[r²SCAN+rVV10] tetragonal La2O2Te(101) covered by monoclinic V2O5(001): interfacial work of separation = 0.89 J/m², shortest interfacial contact distance = 2.53 Å, interfacial dipole = 4.01 eV
[r2SCAN meta-GGA] interfacial sulfur impurity on silicon lattice sites, epitaxial NiSi2(111) on Si(111), type B, 1.95×10¹⁴ per cm² (remark: a lone dopant may differ; an idealized interface; this method failed its lab check): E(solute at interface) − E(solute in bulk NiSi2) = -1.16 eV, change in the conduction-band Schottky barrier with dopant segregation (doped − undoped) = -0.37 eV
[a dielectric-dependent hybrid + SOC] PbSnO3/Pb0.5Ca0.5ZrO3 heterojunction, pseudomorphic on YInO3(001) (remark: this method failed a lab check: barrier for electrons): ΔE_c (second layer relative to the first layer) = 1.738 eV
[r²SCAN+rVV10 with HSE06 band edges] tetragonal SnO2(100) with a hexagonal AlN(10-10) overlayer: ΔE_v (film relative to the substrate) = 0.51 eV, ΔE_c (film relative to the substrate) = 3.30 eV